Calculated properties

With r2SCAN with independent particles and HSE06's gap, where absorption reaches 1 per μm, we obtain for CaHf(BO3)2 (R-3) an optical absorption edge taken at α = 1 μm⁻¹ of 7.03 eV.